## Hf2IrSi2 in P4/mbm, tetragonal
anisotropic Eliashberg theory in r²SCAN results
anisotropic Eliashberg Tc (r2SCAN): 0.1 K

## CsAuBr3 perovskite in I4/mmm, tetragonal
PBE0 results
average volume per atom: 37 Å³/atom

## Cs4LuSc3O8 in P1, temperature: 300, mass of: Lu, mass: 45.0
Boltzmann equation in r²SCAN, with Lu's mass set to 45 results
directionally averaged κL at 300 K from the r2SCAN phonon BTE with one element's mass altered: 1.09 W m-1 K-1
lattice thermal conductivity along the most conductive direction at 300 K (BTE, r2SCAN, atomic mass of one element changed): 1.15 W m-1 K-1
lattice thermal conductivity along the least conductive direction at 300 K (BTE, r2SCAN, one element's atomic mass modified): 1.04 W m-1 K-1
lattice thermal conductivity anisotropy κ_max/κ_min at 300 K with one element's mass changed (BTE, r2SCAN): 1.10
mean phonon thermal conductivity of the isotopically pure crystal at 300 K from the Boltzmann transport equation in r2SCAN, with the mass of one element altered: 1.09 W m-1 K-1
average phonon linewidth-to-frequency ratio at 300 K from the r2SCAN Boltzmann transport equation with the mass of one element modified: 7.4 %

## YCCl in C2/m, monoclinic
DFT-PBE results
smallest principal plasma frequency: 0.23 eV
plasma frequency maximized over polarization directions: 5.03 eV
Fermi velocity (RMS average): 6.70 10⁵ m/s
ρλ: 26.0 10⁻¹⁶ Ω m²
product of bulk resistivity and mean free path along the most favourable axis: 14.2 10⁻¹⁶ Ω m²
spin polarization P of the electric current (P < 0 for minority spin): 0.0 %

## RbHClF in Pmn21, orthorhombic
DFT-r2SCAN results
electronic part of the relative permittivity (εel): 2.05
lowest zone-center optical phonon frequency: 37 cm^-1
maximum phonon frequency ω_max at Γ (with NAC): 2684 cm^-1
average frequency of the IR-active modes: 68 cm^-1

## L12 ThIn3
DFT-r2SCAN results
ρph(300 K) along the best-conducting direction (r2SCAN): 9.44 uOhm cm
resistivity anisotropy ρ_max/ρ_min (r2SCAN): 1
ρph(77 K) from Ziman's formula with r2SCAN: 1.98 uOhm cm
phonon-limited temperature coefficient of resistivity α (r2SCAN, 300 K): 0.34 % per K
Drude relaxation time at 300 K (r2SCAN): 12.3 fs
plasma energy ħω_p (r2SCAN): 6.50 eV

## WO3 in P21/c, monoclinic
DFT-HSE06 results
theoretical smallest valence-to-conduction band separation at the same k-point: 3.09 eV
observed: WO3 (monoclinic, P21/c): band gap 2.8 eV

## Pb2AlSbO6 in R3m
DFT-HSE06 results
heat of formation: -1.6 eV per atom